La1 Ru1 Si2 (P21/m) by r²SCAN → percentage lattice strain Δa/a at 1% volume dilatation 0.23, Δb/b (%) per 1% ΔV/V 0.45, linear strain along c (%) per 1% increase in volume 0.32
Ir1 Ni5 (P-62m) by r²SCAN → percentage lattice strain Δa/a at 1% volume dilatation 0.33, linear strain along c (%) per 1% increase in volume 0.34
Bi2 O5 Te1 (Aem2) by r²SCAN+rVV10 → percentage lattice strain Δa/a at 1% volume dilatation 0.42, Δb/b (%) per 1% ΔV/V 0.32, linear strain along c (%) per 1% increase in volume 0.26
Mo1 S4 W1 (Cmm2) by r²SCAN+rVV10 → percentage lattice strain Δa/a at 1% volume dilatation 0.07, Δb/b (%) per 1% ΔV/V 0.83, linear strain along c (%) per 1% increase in volume 0.11
Ba1 Ge2 Rh3 (P6/mmm) by r²SCAN → percentage lattice strain Δa/a at 1% volume dilatation 0.42, linear strain along c (%) per 1% increase in volume 0.17
Ge1 Nb1 Ni1 (Pnma) by r²SCAN → percentage lattice strain Δa/a at 1% volume dilatation 0.37, Δb/b (%) per 1% ΔV/V 0.26, linear strain along c (%) per 1% increase in volume 0.37
Li2TaNbO6 (R3) by r²SCAN → percentage lattice strain Δa/a at 1% volume dilatation 0.37, linear strain along c (%) per 1% increase in volume 0.25
Sn3O4 (tritin tetroxide) (P21/c) by r²SCAN+rVV10 → percentage lattice strain Δa/a at 1% volume dilatation 0.72, Δb/b (%) per 1% ΔV/V 0.24, linear strain along c (%) per 1% increase in volume 0.05
rhombohedral lanthanum chromite by r²SCAN+U → percentage lattice strain Δa/a at 1% volume dilatation 0.32, linear strain along c (%) per 1% increase in volume 0.37
Ni4 Si1 Y1 (Cmmm) by r²SCAN → percentage lattice strain Δa/a at 1% volume dilatation 0.42, Δb/b (%) per 1% ΔV/V 0.34, linear strain along c (%) per 1% increase in volume 0.25
NH4LiPO3F (lithium ammonium monofluorophosphate) (P21/c) by r²SCAN+rVV10 → percentage lattice strain Δa/a at 1% volume dilatation 0.16, Δb/b (%) per 1% ΔV/V 0.36, linear strain along c (%) per 1% increase in volume 0.47
Bi2 Ge1 Te4 (R-3m) by r²SCAN+rVV10 → percentage lattice strain Δa/a at 1% volume dilatation 0.20, linear strain along c (%) per 1% increase in volume 0.60